Calculated properties

When Re$_3$Pt in Pm$\bar{3}$m (in the Mn$_3$Pt lattice) is calculated with PBEsol, the DOS near E$_F$ (about ±0.2 eV) is 0.723 states/eV per atom and the avg. Fermi velocity v$_F$ is 5.972 10⁵ m/s. When Ba$_3$IrO$_5$ in Immm is calculated with MS-PBEl, the DOS near E$_F$ (about ±0.2 eV) is 0.283 states/eV per atom. When PdNb2Se6 in C2/m (-1.5% biaxial strain in the (100) plane) is calculated with OFR2, the DOS near E$_F$ (about ±0.2 eV) is 0.523 states/eV per atom. When MgHf$_2$B$_6$ in P6/mmm (in the MgTi$_2$B$_6$ lattice) is calculated with HSE06, the DOS near E$_F$ (about ±0.2 eV) is 0.120 states/eV per atom.